S on O's site near the interface of amorphous HfO2 on monolayer WS2, 3.0 Å into the amorphous HfO2 from interface 1, at a site bonded to 3 Hf / r2SCAN+rVV10 (remark: one site in one model; includes a wider rearrangement of the stack; not converged with the cell's size; the same calculation in HSE06 missed its lab check) / effective U for charge state +3 -1.47 eV / effective U for charge state +2 1.55 eV / effective U for charge state +1 -1.83 eV
single aluminum vacancy near the interface of fully strained Al0.5Ga0.5N on (0001)-oriented GaN, d = 3.5 Å into Al0.5Ga0.5N from interface 2, (000-1) N-face of GaN abutting Al0.5Ga0.5N, NN: 4 N / DFT (r2SCAN) (remark: one site in one model; the defect moves or rebonds away from this site; not converged with the cell's size; a broken-symmetry spin state; the same calculation in HSE06 missed its lab check) / effective U for charge state +2 -0.68 eV
oxygen interstitial close to the amorphous HfO2/amorphous In2O3 interface, 1.7 Å into the amorphous HfO2 from interface 2, bonded to 2 In + 1 O at charge +2, bonded to 2 Hf + 1 In at charge -2 / TASK (remark: one site in one model; includes a wider rearrangement of the stack; the defect moves or rebonds away from this site; not converged with the cell's size; the same calculation in HSE06 missed its lab check) / effective U for charge state -1 -1.36 eV
a P vacancy near the interface of Al2O3 on In-terminated InP(001), 4.9 Å into the InP from interface 2, the lower cation-terminated (001) face of InP against Al2O3, at a site bonded to 4 In / HISS (remark: one site in one model; the same calculation in HSE06 missed its lab check) / effective U for charge state +2 -0.28 eV / effective U for charge state +1 1.02 eV / effective U for charge state 0 -0.13 eV
interstitial C near the interface of SiO2 on 4H-SiC(1-100), 1.2 Å into the amorphous SiO2 from interface 2, bonded to 1 C + 3 Si at charge +2, bonded to 4 Si at charge -2 / HISS (remark: one site in one model; includes a wider rearrangement of the stack; its rebonding leaves an atom further out short of a bond; the defect moves or rebonds away from this site; not converged with the cell's size; its depth differs with its charge; the same calculation in HSE06 missed its lab check) / effective U for charge state +1 1.57 eV
nitrogen substituting for oxygen near the interface of amorphous Al2O3 on amorphous In3GaZn2O8, a-In3GaZn2O8 side, 0.1 Å from interface 1, local coordination 1 Al + 1 Ga + 1 In / HISS (remark: one site in one model; includes a wider rearrangement of the stack; not converged with the cell's size; an unsure charge correction; its depth differs with its charge; the same calculation in HSE06 missed its lab check) / effective U for charge state +4 0.90 eV / effective U for charge state +3 0.88 eV / effective U for charge state +2 -0.13 eV
O_i defect in amorphous In-Ga-Zn oxide, cation ratio In:Ga:Zn = 1:3:2, where the defect of charge 0 is a peroxide species, first O coordinated to Ga at 1.88 Å and Zn at 2.05 Å, second to Zn at 2.13 Å and In at 2.21 Å / DD-PBE0 (remark: a learned potential made the glass; not checked against measurements, and a related check on crystals missed; a single hole may be bound too weakly; one site in one model; includes a lasting rearrangement of the glass) / correlation energy U -0.88 eV
N-for-O substitution in amorphous In-Zn oxide with 1 In to every 2 Zn, on the oxygen site formerly bound to zinc at 1.94 and 2.32 Å and to indium at 2.17 and 2.17 Å / HSE06 (relaxed in HSE06) (remark: a learned potential made the glass; not checked against measurements, and a related check on crystals missed; one site in one model; includes a lasting rearrangement of the glass) / correlation energy U 0.62 eV
interstitial oxygen near the interface between amorphous Al2O3 and bixbyite In2O3(001), a-Al2O3, 2.7 Å from interface 2, neighbours 1 Al + 1 In + 1 O at q = +2, 2 Al + 2 In at q = -2 / DFT (r2SCAN) (remark: one site in one model; includes a wider rearrangement of the stack; the defect moves or rebonds away from this site; not converged with the cell's size; its depth differs with its charge; the same calculation in HSE06 missed its lab check) / effective U for charge state -1 0.37 eV
oxygen vacancy near the a-SiO2/β-Ga2O3(-201) interface, distance to interface 2 = 5.8 Å, in a-SiO2, Si coordination number 2 / DFT (r2SCAN) (remark: one site in one model; not converged with the cell's size; the same calculation in HSE06 missed its lab check) / effective U for charge state +1 -1.58 eV
Ga-site vacancy close to the interface of SiO2 on the polar GaN faces, 5.9-Å depth in GaN relative to interface 1, (0001) (Ga-polar) GaN face adjoining SiO2, bonded to 4 N atoms / HISS (remark: one site in one model; the defect moves or rebonds away from this site; a broken-symmetry spin state; the same calculation in HSE06 missed its lab check) / effective U for charge state +1 0.91 eV
As-site O near the Al2O3/In0.5Ga0.5As(001) interface with arsenic-terminated In0.5Ga0.5As, interface 1 (Al2O3 on the upper As-terminated (001) face of In0.5Ga0.5As), 4.4 Å into In0.5Ga0.5As, bonded to 2 Ga + 2 In / HISS (remark: one site in one model; includes a wider rearrangement of the stack; the same calculation in HSE06 missed its lab check) / effective U for charge state 0 -0.39 eV
H_i in the interfacial region of SiO2 on Si(001), depth 0.5 Å in Si (interface 1), bonded to 1 O in charge state +1 and to 1 Si in charge state -1 / HISS (remark: one site in one model; its depth differs with its charge; the same calculation in HSE06 missed its lab check) / effective U for charge state 0 0.40 eV
Ge interstitial near the interface between HfO2/SiO2 and Si0.75Ge0.25(001) strained to Si, 7.0 Å into the Si0.75Ge0.25 from interface 4, the lower (001) face of Si0.75Ge0.25 against SiO2, bonded to 2 Ge + 4 Si at charge +2, bonded to 3 Si at charge -2 / HISS (remark: one site in one model; the same calculation in HSE06 missed its lab check) / effective U for charge state +1 -0.43 eV / effective U for charge state 0 0.95 eV
O_i defect in amorphous In-Ga-Zn oxide, cation ratio In:Ga:Zn = 1:2:1, at a site where it rests at charge 0 as a peroxide ion, with O bonded to Ga at 1.93 Å, Zn at 1.99 Å, and O bonded to Ga at 1.84 Å / hybrid DFT (HSE06) (remark: a learned potential made the glass; not checked against measurements, and a related check on crystals missed; a single hole may be bound too weakly; one site in one model) / correlation energy U -0.71 eV
O interstitial in amorphous In-Zn-O (In:Zn = 5:1), at a site where it sits at charge 0 as a peroxide ion, one O bonded to Zn at 2.02 and 2.04 Å and In at 2.26 Å, the other O to In at 2.14 and 2.15 Å / hybrid DFT (HSE06) (remark: a learned potential made the glass; not checked against measurements, and a related check on crystals missed; a single hole may be bound too weakly; one site in one model; includes a lasting rearrangement of the glass) / correlation energy U 0.46 eV
an O vacancy near the interface of HfO2 on GaAs(110), 0.8 Å into the amorphous HfO2 from interface 1, the upper (110) face of GaAs against HfO2, at a site bonded to 1 Ga + 2 Hf / TASK (remark: one site in one model; a lower structure may be missing; the same calculation in HSE06 missed its lab check) / effective U for charge state +1 -0.12 eV
interstitial oxygen close to the interface of Al2O3 with the (0001) face of 4H-SiC, 5.2 Å into the amorphous Al2O3 from interface 2, the C face, (000-1), of 4H-SiC against Al2O3, bonded to 2 Al at charge 0, bonded to 3 Al at charge -2 / DFT (r2SCAN) (remark: one site in one model; the defect moves or rebonds away from this site; its depth differs with its charge; the same calculation in HSE06 missed its lab check) / effective U for charge state -1 -0.82 eV
interstitial N near the interface of SiO2 on Si3N4, 3.1 Å into the amorphous Si3N4 from interface 1, bonded to 1 N + 2 Si at charge +1, bonded to 3 Si at charge -3 / TASK (remark: one site in one model; the same calculation in HSE06 missed its lab check) / effective U for charge state 0 0.73 eV / effective U for charge state -1 1.40 eV / effective U for charge state -2 0.23 eV
S vacancy near the interface of amorphous Al2O3 on monolayer MoS2, interface 1, 1.5 Å into the single-layer MoS2, bonded to 3 Mo / HISS (remark: one site in one model; a broken-symmetry spin state; the same calculation in HSE06 missed its lab check) / effective U for charge state 0 1.06 eV / effective U for charge state -1 0.84 eV
nitrogen substituting for oxygen near the interface of amorphous SiO2 on amorphous InGaZnO4, a-SiO2 side, 0.3 Å from interface 1, local coordination 1 In + 1 Si + 1 Zn / hybrid DFT (HSE06) (remark: one site in one model; a nearby site is lower; a lower state of another sort isn't counted; includes a wider rearrangement of the stack; not converged with the cell's size; an unsure charge correction; its depth differs with its charge; this method missed its lab check) / effective U for charge state +4 -0.69 eV / effective U for charge state +3 0.42 eV
interstitial H near the interfaces of ZrO2 over SiO2 on Si(001), lower Si(001)/a-SiO2 interface 4, 0.3 Å into the SiO2, coordinated to 1 O at q = +1, to 1 Si at q = -1 / hybrid DFT (HSE06) (remark: one site in one model; its depth differs with its charge; this method missed its lab check) / effective U for charge state 0 -1.62 eV
Ga-site vacancy close to the interface of SiO2 on the polar Al0.25Ga0.75N faces, 0.8 Å into the Al0.25Ga0.75N from interface 1, the metal face, (0001), of Al0.25Ga0.75N against SiO2, at a site bonded to 3 N + 1 O / DFT (r2SCAN) (remark: one site in one model; the defect moves or rebonds away from this site; includes a wider rearrangement of the stack; not converged with the cell's size; the same calculation in HSE06 missed its lab check) / effective U for charge state +2 0.34 eV
silicon vacancy near the interface of HfO2/SiO2 on the (001) surface of Si, in Si, 4.4 Å from interface 1 (upper Si(001) face in contact with SiO2), site coordinated by 4 Si / TASK (remark: one site in one model; a nearby site is lower; a lower state of another sort isn't counted; the defect moves or rebonds away from this site; a broken-symmetry spin state; the same calculation in HSE06 missed its lab check) / effective U for charge state -1 0.38 eV
self-trapped holes (a peroxide at charge +2) in amorphous Ga-Zn oxide (Ga:Zn = 5:1), in a few-Å radius around an O site at the VB edge, original nearest neighbors Ga 1.82 Å, Ga 1.86 Å, Ga 1.92 Å / HSE06 (relaxed in HSE06) (remark: a learned potential made the glass; not checked against measurements, and a related check on crystals missed; one site in one model) / correlation energy U -1.36 eV
near-interface V_Ga at Al2SiO5/GaN(0001), 0.8 Å deep in GaN from interface 1, the Ga-polar (0001) face of GaN in contact with Al2SiO5, coordinated by 3 N and 1 O / hybrid DFT (HSE06) (remark: one site in one model; the defect moves or rebonds away from this site; includes a wider rearrangement of the stack; not converged with the cell's size; this method missed its lab check) / effective U for charge state +3 1.40 eV / effective U for charge state +2 -0.26 eV
oxygen interstitial close to the amorphous ZrO2/amorphous Al2O3 interface, depth of 5.3 Å in amorphous ZrO2 from interface 1, 3 Zr neighbor(s) in charge state +2, 3 Zr neighbor(s) in charge state -2 / HISS (remark: one site in one model; the defect moves or rebonds away from this site; not converged with the cell's size; its depth differs with its charge; the same calculation in HSE06 missed its lab check) / effective U for charge state +1 -0.45 eV
substitutional P on the In site near the interface of In0.5Ga0.5As grown pseudomorphically on InP(001), in InP, 3.8 Å from interface 1, bonded to 4 P atoms / DFT (r2SCAN) (remark: one site in one model; the same calculation in HSE06 missed its lab check) / effective U for charge state +1 0.16 eV / effective U for charge state 0 0.62 eV / effective U for charge state -1 0.19 eV
tin substituting for gallium near the interface of amorphous HfO2 on amorphous InGa3Zn2O8, distance to interface 2 = 0.4 Å, in a-InGa3Zn2O8, O coordination number 4 / TASK (remark: one site in one model; not converged with the cell's size; the same calculation in HSE06 missed its lab check) / effective U for charge state 0 -0.53 eV
silicon substituting for hafnium near the interface of amorphous HfO2 on amorphous In3GaZn2O8, distance to interface 1 = 0.2 Å, in a-In3GaZn2O8, O coordination number 6 / TASK (remark: one site in one model; includes a wider rearrangement of the stack; involves a charge at which the stack's own anions bond to each other; not converged with the cell's size; the same calculation in HSE06 missed its lab check) / effective U for charge state +1 -0.86 eV
hydrogen interstitial close to the amorphous La2O3/amorphous SiO2 interface, at a depth of 1.6 Å in amorphous La2O3 from interface 2, bonded to 1 La + 1 O for q = +1 and to 4 La for q = -1 / HISS (remark: one site in one model; includes a wider rearrangement of the stack; the H stays a proton, with its electrons on the stack's own atoms; not converged with the cell's size; its depth differs with its charge; the same calculation in HSE06 missed its lab check) / effective U for charge state 0 -1.94 eV